DFT results

r²SCAN+rVV10 predicts that Y6PdBr10 (P-1) has an Y 4d orbital occupancy per atom of 1.8, a centroid of the occupied Y 4d PDOS (E_VBM = 0) of -3.10 eV, a Pd 4d orbital occupancy per atom of 8.9, a centroid of the occupied Pd 4d PDOS (E_VBM = 0) of -4.02 eV, a Br 4p orbital occupancy per atom of 5.4 and a centroid of the occupied Br 4p PDOS (E_VBM = 0) of -5.28 eV. r²SCAN+rVV10 gives C18H14N8 (P21/c) a C 2p orbital occupancy per atom of 2.5, a centroid of the occupied C 2p PDOS (E_VBM = 0) of -6.01 eV, a H 1s orbital occupancy per atom of 0.5, a centroid of the occupied H 1s PDOS (E_VBM = 0) of -7.79 eV, a N 2p orbital occupancy per atom of 3.7 and a centroid of the occupied N 2p PDOS (E_VBM = 0) of -5.65 eV.